Calculated properties

PdAlGe [Amm2] by r2SCAN → mass per unit volume 6.99 g/cm^3, energy relative to competing phases 325 meV per atom, atomization energy per atom 4.15 eV per atom, density of states at the Fermi energy 0.24 per eV per atom
BaSn₂F₆·H₂O [No. 2] by r2SCAN+rVV10 → formation energy from the elements -2.55 eV per atom
K₂IrTaO₆ [No. 225] by r2SCAN → formation energy from the elements -2.04 eV per atom
TmCoC₂ [No. 38] by r2SCAN → formation energy from the elements -0.43 eV per atom
VBO₄ [No. 20] by r2SCAN → computed bandgap energy 3.13 eV
NaCu₂Ga₈(101) [No. 139] by r2SCAN → γ_surf 0.82 J m-2
Ag3Ge2Si3P6 [I-43m], temperature: 300 by Boltzmann equation in PET-MAD, on a structure that the potential relaxed and DFT didn't → average phonon linewidth-to-frequency ratio at 300 K from the Boltzmann transport equation with a machine-learned interatomic potential 9.80 %
HfIr₆InB [No. 216] by r2SCAN → cell volume per atom 14.5 A^3/atom
LiSc₃As₂TeS [No. 160] by r2SCAN → net spin moment 0.00 μB/atom
NaCu₂ [No. 227] by r2SCAN → cell volume per atom 15.2 A^3/atom
Hf2ZrCoNi2InBi2 [Cm], temperature: 300 by Boltzmann equation in PET-MAD, on a structure that the potential relaxed and DFT didn't → MLIP-BTE fraction of phonon thermal conductivity arising from intermode tunneling at 300 K 1.43 %, four-phonon scattering fraction for heat-carrying phonons at 300 K (BTE, MLIP) 3.8 %, cutoff MFP giving half of the total lattice thermal conductivity at 300 K by the BTE with a machine-learned force field 45.6 nm, 300 K lattice thermal conductivity (LTC) along a from the Peierls–Boltzmann equation using a machine-learned potential 8.18 W/mK, lattice thermal conductivity along the b axis at 300 K from the Boltzmann transport equation with a machine-learning potential 8.46 W/mK, lattice contribution to the c-axis thermal conductivity at 300 K from Boltzmann transport theory with a machine learning potential (MLP) 9.77 W/mK
O3-NaTiO₂, double counting: following, bands: r2scan, kelvin: 600, wavelength: 633 by r2SCAN+DMFT at 600 K with no U on the anions, paramagnetic, from the conductivity under 0.5 eV → plasma energy from the DMFT conductivity integrated up to 0.5 eV 2.84 eV
Be₂GeO₄ [No. 7] by HSE06 → computed minimum direct energy gap 6.08 eV
ordered In₀.₅Ga₀.₂₅Al₀.₂₅Se [No. 156] by r2SCAN → computed bandgap energy 1.27 eV
zinc-blende ZnPo, temperature: 300 by r2SCAN+rVV10 → lattice thermal conductivity along the most conductive direction at 300 K (BTE, r2SCAN) 10.84 W/mK, average lattice thermal conductivity κL at 300 K without isotope scattering (Boltzmann transport equation, r2SCAN) 11.00 W/mK, relative weight of four-phonon processes in the scattering of heat-conducting phonons at 300 K from r2SCAN with van der Waals interactions 44 %, thermal-conductivity-weighted median phonon mean free path at 300 K from r2SCAN BTE calculations 238.9 nm, κ_lat along the a axis at 300 K from the phonon Boltzmann equation in r2SCAN 10.84 W/mK, κ_lat,b (300 K, BTE, r2SCAN) 10.84 W/mK
KBaBi₂O₆ [No. 225] by r2SCAN → optical transmission window width above the lowest-energy plasmon 0.36 eV, width of the photon-energy interval showing hyperbolic behaviour 0.00 eV, chroma in the L*a*b* color space 10, perceptual lightness L* 35, a* (redness/greenness) -7, CIELAB yellow-blue coordinate b* -7